First-principles data

Q: What does HSE06 ΔSCF on r²SCAN+rVV10 geometries give for a Hf atom (in C7H12HfNO; bonded to N, O and 5 C, and to 2 O of the surface) of the adsorbed product of the step O-Hf(C5H5)(NMe2)2* + H2O → O-Hf(C5H5)(NMe2)(OH)* + HNMe2 (earlier: HfCp(NMe2)3 binds at O-H and loses NMe2 as HNMe2) on non-crystalline HfO2 carrying 6.7 OH per nm² of surface (coverage 0.84 per nm²) (remark: its lab check passed, but had no case like this; one small patch, and a learned potential made the glass; its calibration, in a metal, may not carry over; the product may have lower forms; less sure for a transition metal in a compound)?
A: The BE(Hf 4f7/2) relative to E_vac of the surface prior to adsorption (single-line experimental calibration) is 20.36 eV.